Computed values

DD-PBE0 on HSE06 geometries predicts that the germanium-oxygen pair (Ge_Al–O_i) in alpha-Al2O3 (charge 0, spin 1/2, about C1 symmetry, nucleus: Al with 7 O at 1.87 to 2.12 Å, 2.01 Å from the atom with the most spin) (remark: this charge is never the stable one) has a ²⁷Al quadrupolar coupling constant of -2.32 MHz and a N↑ − N↓ in the atom's Voronoi cell of -0.008 electrons.
HSE06 predicts that Ga on Al's site next to interstitial N in wurtzite AlN [P63mc] (charge +1, spin 1, about Cs symmetry, nucleus: Al with 4 N at 1.85 to 1.90 Å, 1.9 Å from the atom with the most spin) has a ²⁷Al quadrupolar coupling constant of 14.4 MHz, an EFG asymmetry parameter η of 0.22, a N↑ − N↓ in the atom's Voronoi cell of 0.035 electrons, a spin-up minus spin-down s occupation in the atom's PAW sphere of 0.005 electrons, a local p-channel spin population (PAW-sphere projection) of 0.013 electrons and an atomic d spin population ρd (PAW sphere) of 0.011 electrons.